Calculated properties

formula; functional; remark; log10 of the desorption rate constant in s⁻¹ (200 °C); log10 of the desorption rate constant in s⁻¹ (300 °C); log10 of the desorption rate constant in s⁻¹ (400 °C)
CH(CH2CH3)CH2CH2CH2CH2 ring adsorbed on Mo(110); detailed balance with unit sticking on optB88-vdW//rev-vdW-DF2; the same calculation in rev-vdW-DF2 missed its lab check on binding energies; 7.4; 9.0; 10.1